{"compound": "Al", "space_group": "Fm-3m", "system": "Fe on Al's site at the 1/2⟨110⟩ edge dislocation, Burgers vector 1/2⟨110⟩, line along ⟨112⟩, glide plane (111), one defect per 9.8 Å of line", "method": "DFT-PBEsol", "nearest-neighbor distance of Fe at the dislocation core [angstrom]": 2.53, "Löwdin atomic charge of Fe at the dislocation core [e]": 0.44, "distance of the lowest-energy site from the dislocation core centre [angstrom]": 3.6, "Voronoi excess volume of its most favourable core site before segregation [%]": -2.0}
{"compound": "Si", "space_group": "Fd-3m", "system": "Fe on Si's site at the perfect screw dislocation, Burgers vector 1/2⟨110⟩, line along ⟨110⟩, core structure: glide set, reconstructed with a double period, one defect per 15.4 Å of line", "method": "DFT-r2SCAN", "d_NN(Fe), bulk, q = -1 [angstrom]": 2.37, "Lowdin charge of Fe, bulk defect in charge state -1 [e]": 0.96, "m_Hirshfeld(Fe) in the bulk, q = -1 [Bohr magnetons]": 3.45}
{"compound": "AlAs", "space_group": "F-43m", "system": "Fe on Al's site at the antiphase boundary on (110), after sliding sideways from the ideal structure, charge 0", "method": "DFT-r2SCAN", "nearest-neighbour distance of Fe at the site closest to the fault plane [angstrom]": 2.385, "shortest bond length of Fe in the bulk-like region away from the fault [angstrom]": 2.439, "defect relaxation volume away from the fault, in the bulk-like region [Å^3]": -0.9}
{"compound": "AlN", "space_group": "P63mc", "system": "Fe on Al's site at the threading edge (a-type) dislocation, Burgers vector 1/3⟨11-20⟩, line along [0001], glide plane (1-100), core structure: 4 ring, one defect per 10.0 Å of line", "method": "DFT-r2SCAN", "d_NN(Fe), bulk, q = 0 [angstrom]": 1.96, "Lowdin charge of Fe, bulk defect in charge state 0 [e]": 1.58, "m_Hirshfeld(Fe) in the bulk, q = 0 [Bohr magnetons]": 3.89, "V_rel in bulk (charge state 0) [Å^3]": 2.6}
{"compound": "GaN", "space_group": "P63mc", "system": "iron on the gallium sublattice at a threading edge dislocation with b = 1/3⟨11-20⟩, Burgers vector 1/3⟨11-20⟩, line along [0001], glide plane (1-100), core structure: 5/7 ring, one defect per 10.4 Å of line", "method": "DFT-r2SCAN", "d_NN(Fe) at the dislocation core, q = +1 [angstrom]": 1.87, "net atomic charge of Fe at the dislocation core from Löwdin population analysis, charge state +1 [e]": 1.28, "local magnetic moment of Fe at the dislocation core, charge state +1 (Hirshfeld partitioning) [Bohr magnetons]": 3.36, "distance of the lowest-energy site from the dislocation core centre, charge state +1 [angstrom]": 1.3, "excess Voronoi cell volume in the defect-free core at its preferred segregation site (charge state +1) [%]": 12.8}